r2SCAN+rVV10 run on H/Si(110) (H-capped everywhere but the reacting site), gain peak (mostly the Si-H stretch of SiH bonded to three Si) in the infrared difference spectrum (after less before, reacting groups only, field normal to the surface, 20 cm-1 line width) of the step SiH2Cl2(g) → SiH2Cl* + Cl* (at two bonded surface atoms (bare Si and bare Si)), 1.3 nm² cell (remark: not checked against measurements; this method's intensities are noisy on Si and Ge, and weak ones by twofold or more; the product may have lower forms) finished: increase in I_IR per cell, reported as one line of the same peak amplitude = 5.0 km/mol